## LaNi2P2 (100) surface in I4/mmm, 8.0 Å film
PBE results
surface energy: 1.18 J/m²

## InGaNAs (11-20) surface in R3m, 3.8 Å film
r2SCAN results
surface energy: 0.58 J/m²

## CoPtPdNi in P4mm, (110) surface, 7.5 Å film
PET-OMat-S (machine-learned potential) results
surface energy: 1.97 J/m²

## rocksalt VC (001) surface in Fm-3m, 10.4 Å film
PBE results
surface energy: 1.22 J/m²
observed: VC (Fm-3m): mean surface energy 1.35 J/m²